First-principles data

When calcium niobium oxide (CaNb3O8) [#8] is calculated with HSE06 hybrid DFT, the hole mass in the heaviest direction is 29 m_e, the hole density of states mass is 5.5 m_e and the effective density of valence states at 300 K is 3.2e+20 per cm³.
We ran HSE06 + spin-orbit coupling on Ag2Te2O7 [#74] and found that its hole mass in the heaviest direction is 10 m_e, its hole density of states mass is 8.7 m_e and its effective density of valence states at 300 K is 6.4e+20 per cm³.